r2SCAN meta-GGA gives Ti2FePtSb2 (I-42d) an electron density of states mass of 1.4 m_e, an effective density of conduction states at 300 K of 4.2e+19 per cm³, a distance to the next conduction band of 0.00 eV, a hole mass of 1.8 m_e, a hole density of states mass of 4.6 m_e and an effective density of valence states at 300 K of 2.5e+20 per cm³.
r2SCAN meta-GGA gives RbAgCuF₆ (#5) an energy above hull of 44 meV/atom, a cohesive energy of 3.30 eV/atom and a density of 3.90 g/cm³.
r2SCAN meta-GGA predicts that PtCuZn3 (C2/c) has an elastic constant (C46) of -21.1 GPa.
r2SCAN meta-GGA predicts that the 197Au Mössbauer spectrum of MgPd₂Au (#225) has a quadrupole splitting (Au) of 0.00 mm/s.
r2SCAN+rVV10 gives ScGaTe₃ (#62) a distance to the next valence band of 0.00 eV.
r2SCAN meta-GGA gives Cr₂AlB₆ (#191) an elastic constant (C11) of 604 GPa, an elastic constant (C12) of 116 GPa, an elastic constant (C13) of 80.8 GPa, an elastic constant (C33) of 402 GPa and an elastic constant (C44) of 137 GPa.
r2SCAN meta-GGA gives NbVAu (#8) a calculated band gap with spin-orbit coupling of 0.00 eV.
r2SCAN meta-GGA predicts that ScV₂Pt₉ (#123) has a quadrupole coupling size (V) of 0.339 MHz and a highest NQR line (V) of 0.073 MHz.
r2SCAN meta-GGA gives Mg₂Hf₃Zn₂ (#65) a formation energy of -0.1 eV/atom.
r2SCAN+U+rVV10 predicts that RbTlCuCl5 (C2/c) has a band centre from the valence band top (filled shells, Cu 3d) of -1.16 eV, an electrons per atom (filled shells, Cl 3p) of 5.5 and a band centre from the valence band top (filled shells, Cl 3p) of -2.59 eV.
r2SCAN+rVV10 predicts that Sr2In3Bi3 (Pmmm) has a unscreened plasma energy of free electrons of 5.24 eV, a least unscreened plasma energy over polarisations of 3.89 eV, a lowest plasmon of 11.03 eV, a plasmonic quality −ε1/ε2 at 633 nm of 0.84, a sunlight absorbed by an opaque piece of 25 % and a daylight through a 10 nm film of 22 %.
r2SCAN+rVV10 predicts that Y₆CoCl₁₀ (#2) has a formation energy of -2.2 eV/atom.
r2SCAN+rVV10 predicts that Zr₅Te₈ (#12) has an electrons per atom (filled shells, Zr 4d) of 3.0, a band centre from the Fermi level (filled shells, Zr 4d) of -2.91 eV, an electrons per atom (filled shells, Te 5s) of 1.8, a band centre from the Fermi level (filled shells, Te 5s) of -11.76 eV, an electrons per atom (filled shells, Te 5p) of 4.4 and a band centre from the Fermi level (filled shells, Te 5p) of -3.40 eV.
r2SCAN meta-GGA predicts that Ca₂NiAuN (#123) has a net magnetic moment of 0.0 μB/atom.
r2SCAN+rVV10 shifted to the HSE06 gap predicts that KTlCl₄ (#88) has an onset of direct absorption at 1 per μm of 3.67 eV, a calculated onset above band gap of 0.02 eV, an onset of direct absorption at 10 per μm of 4.06 eV, a direct absorption at 589 nm of 0.00 per μm and an efficiency of an ideal solar cell 0.5 μm thick by direct absorption of 0.6 %.
r2SCAN meta-GGA predicts that the 121Sb Mössbauer spectrum of CaRhSbO₆ (#163) has an isomer shift against InSb (Sb) of 7.01 mm/s, a quadrupole coupling (Sb) of -2.90 mm/s, a field gradient Vzz (Sb) of 6.62 ×10²¹ V/m² and a field gradient's asymmetry (Sb) of 0.51.